Calculated properties

Sr2CuSi2O7 [P-421m] was studied in r²SCAN (remark: doubtful), where its computed largest gap near E_F equals 2.177 eV. Sr3MnN3 [Cmcm, No. 63] was studied in HSE06, where its computed largest gap near E_F equals 1.389 eV, its computed HOMO-LUMO gap equals 1.389 eV and its maximum local spin moment equals 1.883 μB. The point defect Cd_Ga (site 2 of 4) in In2Ga4P5As [P3m1, No. 156] (1 in 16) was studied in HSE06, where its computed largest gap near E_F equals 1.464 eV and its computed HOMO-LUMO gap equals 0.000 eV. Within HSE06, Ge6SSe3Te2 [P3m1, No. 156] is found to have a computed largest gap near E_F of 0.693 eV and a computed HOMO-LUMO gap of 0.693 eV.